- Sc2HfTi2C4 (C2/m): r2SCAN meta-GGA (remark: the magnetic order is undecided) net magnetic moment 0.08 μB/atom
- RbLa4InTe4 (P-3m1): r²SCAN+rVV10 net magnetic moment 0.00 μB/atom
- MgPt2Sn3 (I-42d): DFT (PBEsol) net magnetic moment 0.00 μB/atom
- In3SbO6 (R-3): r2SCAN meta-GGA net magnetic moment 0.00 μB/atom
- PbBi2O4 (Cmcm): optB86b-vdW net magnetic moment 0.00 μB/atom
- NbPtAl (P-62m): r2SCAN meta-GGA net magnetic moment 0.00 μB/atom
- Sr4Bi2O9 (P2_1/c): r2SCAN meta-GGA net magnetic moment 0.00 μB/atom
- TiNbC (P3m1): r2SCAN meta-GGA (remark: the magnetic order is undecided) net magnetic moment 0.23 μB/atom
- NiGa2 (Pmm2): r2SCAN meta-GGA net magnetic moment 0.00 μB/atom
- Li2HfTe3 (C2/m): r²SCAN+rVV10 net magnetic moment 0.00 μB/atom
- CaY2O4 (Fd-3m): r2SCAN meta-GGA net magnetic moment 0.00 μB/atom
- Zr4N (Cmce): r2SCAN meta-GGA net magnetic moment 0.00 μB/atom
- Zr3Mo2Si3C (P63/mcm): r2SCAN meta-GGA net magnetic moment 0.00 μB/atom
- Ta3Ir4Zn (P2/m): DFT-LDA net magnetic moment 0.00 μB/atom
- Ba5MgSc2Mo2O15 (R-3m): HSE06 hybrid DFT net magnetic moment 0.00 μB/atom
- Bi4Ru3O12 (I-43d): r2SCAN meta-GGA net magnetic moment 0.00 μB/atom
- Sc9Sb3N8 (P-3m1): r2SCAN meta-GGA net magnetic moment 0.00 μB/atom
- Cu2CdGeSeS3 (Cm): r2SCAN meta-GGA net magnetic moment 0.00 μB/atom
- chalcopyrite CdSnP2: r2SCAN meta-GGA net magnetic moment 0.00 μB/atom
- Bi4Cu2O4Te3 (I4/mmm): HSE06 hybrid DFT net magnetic moment 0.00 μB/atom
- BeSi4O9 (Cc): HSE06 hybrid DFT net magnetic moment 0.00 μB/atom
- NaSr4SnSe3S (Pmmn): r2SCAN meta-GGA net magnetic moment 0.00 μB/atom
- PtAu2 (Cmcm): r²SCAN+rVV10 net magnetic moment 0.00 μB/atom
- BiNb2S4 (C2): r²SCAN+rVV10 net magnetic moment 0.00 μB/atom